Simulation summary

crystal	symmetry	case	functional	remark	result
orthorhombic DyIS	Pmmn, orthorhombic	isolated sheet, 2-layer-thick film	rVV10	not the ground state	geometric thickness (center to center of the outermost atoms) 15.73 Å; average spacing between adjacent layers 9.021 Å
Cu2RhSe4	P2/m	-	HSE06	doubtful: it includes the strain energy of another functional's geometry	ΔH_f -0.35 eV per atom